RuPt in P4/mmm, (110) surface, 7.6 Å film by r²SCAN+rVV10 => work function 5.5 eV